DFT results

hexagonal cobalt (P6₃/mmc), free-standing 1.1 nm thick (11-20) film, 9 atomic layers
functional: PBEsol
remark: a lower magnetic state may have been missed
g(EF), electronic density of states per atom at the Fermi level: 0.827 states/(eV atom)

amorphous SiO2 of ordinary density, built by bond switching, reaction Si-O + HBr → Si-Br + H-O of one molecule with one Si-O bond, at one 1.61 Å bond picked as typical, with the attacked Si bonded to 4 O, and the leaving O to 2 Si at an angle of 146° to the bond
functional: r2SCAN on r2SCAN+rVV10 geometries
remark: the same calculation in r2SCAN+rVV10 missed its lab check on reaction energies; the glass is a bond-switching model; the attacked bond doesn't fully break
E(product) − E(empty glass) − E(free molecule): 1.82 eV